First-principles data

crystal  symmetry  case  functional  remark  result  experimental value
orthorhombic Cs₂NaAlBr₃F₃  Fmm2, no. 42  -  r2SCAN  -  ΔH_f -2.59 eV atom⁻¹  -
orthorhombic ordered VMo₀.₇₅W₀.₂₅  Fmmm, no. 69  -  PBEsol  -  volume per atom 14.2 A^3/atom  -
hexagonal intermetallic MoAl₅  P6₃22, no. 182  -  HSE06  -  theoretical energy gap 0.00 eV  -
W2CSi  Pmn21  -  MACE-MPA-0 (machine-learned potential)  -  volume per atom 12.8 A^3/atom  -
trigonal indium gallium phosphide InGa₅P₆  P31m, no. 157  -  r2SCAN  -  theoretical energy gap 1.62 eV  -
monoclinic calcium tantalum niobium oxide CaTaNbO₆  Cm, no. 8  -  PBEsol  -  elastic-constant Debye temperature T_D 424.1 K  -
trigonal Rb₃BrI₂  P-3m1, no. 164  -  HSE06  -  volume per atom 48.4 A^3/atom  -
monoclinic SbNO  Cc, no. 9  -0.5% isotropic strain within the (001) plane  r2SCAN  -  volume per atom 20.1 A^3/atom  -
orthorhombic ordered ZrTe₀.₂₅S₀.₇₅  Pmm2, no. 25  -  MACE-MPA-0 (machine-learned potential)  doubtful: the cell and its end members may not have kept one structure  enthalpy of mixing ΔH_mix from the Pnma end members ZrTe and ZrS 82.86 meV per atom  -
monoclinic strontium lutetium tungsten oxide Sr₂LuWO₆  C2/m, no. 12  -  r2SCAN  -  theoretical energy gap 0.00 eV  -
trigonal Ti₃TeSe₅  P31m, no. 157  -  GAM  -  electronic density of states near the Fermi level (within about 0.2 eV) 0.379 states/eV per atom  -
monoclinic aluminum bismuth oxide AlBiO₃  C2/m, no. 12  +2% isotropic strain within the (001) plane  evGW0@r2SCAN  -  theoretical minimum direct band gap 4.843 eV  -
rhombohedral ordered In₀.₅Al₀.₅N  R3m, no. 160  +1.6% isotropic strain within the (10-10) plane  r2SCAN  -  theoretical energy gap 1.04 eV  In0.5Al0.5N (alloy, wurtzite, P63mc): optical gap = 2.56 eV (film, sputtered on sapphire, degenerate n-type 10^20-10^21 cm-3, Burstein-Moss shifted)
LaAgZnAs2  P3m1  on the lattice of LaAgZnP2  r2SCAN  -  average nearest-neighbour interatomic distance 2.632 Å; As-site bond length averaged over the 4 nearest neighbours 2.568 Å  -
tetragonal intermetallic Ag₂Al₃  I4/mmm, no. 139  -  TM  -  electronic density of states near the Fermi level (within about 0.2 eV) 0.255 states/eV per atom  -
tetragonal intermetallic Ta₃Pd₂  I4/mmm, no. 139  +1% isotropic strain within the (001) plane  r2SCAN+SOC  -  volume per atom 16.8 A^3/atom  -